Computed values

With DFT (r2SCAN), we obtain for tetragonal MnPt$_{6}$In (No. 123) an imaginary part of the interband dielectric function at 3 eV of 15 and an imaginary part of the interband dielectric function at 5 eV of 5.4.

With DFT (r2SCAN), we obtain for SrPd4CuSn2 (R-3m) an imaginary part of the interband dielectric function at 0.5 eV of 60, an imaginary part of the interband dielectric function at 0.75 eV of 27, an imaginary part of the interband dielectric function at 1 eV of 15, an imaginary part of the interband dielectric function at 1.25 eV of 12, an imaginary part of the interband dielectric function at 1.5 eV of 11 and an imaginary part of the interband dielectric function at 2 eV of 9.8.

With DFT (r2SCAN), we obtain for tetragonal Ca$_{5}$Mg$_{2}$Zn$_{2}$Ga (No. 127) an imaginary part of the interband dielectric function at 3 eV of 5.2 and an imaginary part of the interband dielectric function at 5 eV of 3.1.

With DFT (r2SCAN), we obtain for tetragonal TiVAl$_{2}$ (No. 123) an imaginary part of the interband dielectric function at 3 eV of 13 and an imaginary part of the interband dielectric function at 5 eV of 8.4.

With DFT (r2SCAN), we obtain for tetragonal ScMgCu$_{2}$ (No. 123) an imaginary part of the interband dielectric function at 0.5 eV of 56, an imaginary part of the interband dielectric function at 0.75 eV of 34, an imaginary part of the interband dielectric function at 1 eV of 15, an imaginary part of the interband dielectric function at 1.25 eV of 14, an imaginary part of the interband dielectric function at 1.5 eV of 12 and an imaginary part of the interband dielectric function at 2 eV of 15.

Calculations on cubic HfNi$_{4}$Ag (No. 216) with DFT (r2SCAN) yield an imaginary part of the interband dielectric function at 0.5 eV of 56, an imaginary part of the interband dielectric function at 0.75 eV of 90, an imaginary part of the interband dielectric function at 1 eV of 49, an imaginary part of the interband dielectric function at 1.25 eV of 42, an imaginary part of the interband dielectric function at 1.5 eV of 37 and an imaginary part of the interband dielectric function at 2 eV of 20.

Calculations on orthorhombic CoSc$_{2}$IrO$_{8}$ (No. 65) with r2SCAN+U yield an imaginary part of the interband dielectric function at 0.5 eV of 8.0, an imaginary part of the interband dielectric function at 0.75 eV of 8.8, an imaginary part of the interband dielectric function at 1 eV of 7.5, an imaginary part of the interband dielectric function at 1.25 eV of 7.5, an imaginary part of the interband dielectric function at 1.5 eV of 10 and an imaginary part of the interband dielectric function at 2 eV of 9.4.

With r2SCAN+rVV10, we obtain for La8AsP3S4 (R-3m) an imaginary part of the interband dielectric function at 3 eV of 5.4 and an imaginary part of the interband dielectric function at 5 eV of 6.9.

Calculations on orthorhombic ordered RhGa$_{0.5}$Al$_{0.5}$ (No. 51) with DFT (r2SCAN) yield an imaginary part of the interband dielectric function at 3 eV of 12 and an imaginary part of the interband dielectric function at 5 eV of 4.9.

Calculations on tetragonal LaTa$_{2}$Ir$_{2}$ (No. 139) with DFT (r2SCAN) yield an imaginary part of the interband dielectric function at 0.5 eV of 27, an imaginary part of the interband dielectric function at 0.75 eV of 26, an imaginary part of the interband dielectric function at 1 eV of 20, an imaginary part of the interband dielectric function at 1.25 eV of 18, an imaginary part of the interband dielectric function at 1.5 eV of 17 and an imaginary part of the interband dielectric function at 2 eV of 21.

With DFT (r2SCAN), we obtain for trigonal VMoGaC (No. 164) an imaginary part of the interband dielectric function at 0.5 eV of 47, an imaginary part of the interband dielectric function at 0.75 eV of 33, an imaginary part of the interband dielectric function at 1 eV of 26, an imaginary part of the interband dielectric function at 1.25 eV of 25, an imaginary part of the interband dielectric function at 1.5 eV of 22 and an imaginary part of the interband dielectric function at 2 eV of 18.

With DFT (r2SCAN), we obtain for monoclinic Zr$_{5}$TaRh$_{6}$ (No. 12) an imaginary part of the interband dielectric function at 0.5 eV of 44, an imaginary part of the interband dielectric function at 0.75 eV of 40, an imaginary part of the interband dielectric function at 1 eV of 31, an imaginary part of the interband dielectric function at 1.25 eV of 26, an imaginary part of the interband dielectric function at 1.5 eV of 23 and an imaginary part of the interband dielectric function at 2 eV of 24.

Calculations on tetragonal Mg$_{5}$Rh$_{4}$Bi (No. 123) with DFT (r2SCAN) yield an imaginary part of the interband dielectric function at 0.5 eV of 83, an imaginary part of the interband dielectric function at 0.75 eV of 37, an imaginary part of the interband dielectric function at 1 eV of 24, an imaginary part of the interband dielectric function at 1.25 eV of 18, an imaginary part of the interband dielectric function at 1.5 eV of 18 and an imaginary part of the interband dielectric function at 2 eV of 13.

Calculations on rhombohedral Ce$_{2}$YNi$_{2}$Si$_{2}$ (No. 166) with DFT (r2SCAN) yield an imaginary part of the interband dielectric function at 3 eV of 13 and an imaginary part of the interband dielectric function at 5 eV of 9.7.

With DFT (r2SCAN), we obtain for orthorhombic SrMg$_{5}$Ag$_{2}$ (No. 71) an imaginary part of the interband dielectric function at 0.5 eV of 106, an imaginary part of the interband dielectric function at 0.75 eV of 55, an imaginary part of the interband dielectric function at 1 eV of 25, an imaginary part of the interband dielectric function at 1.25 eV of 16, an imaginary part of the interband dielectric function at 1.5 eV of 14 and an imaginary part of the interband dielectric function at 2 eV of 9.6.

Calculations on monoclinic CaPd$_{3}$Al (No. 8) with DFT (r2SCAN) yield an imaginary part of the interband dielectric function at 3 eV of 9.9 and an imaginary part of the interband dielectric function at 5 eV of 5.2.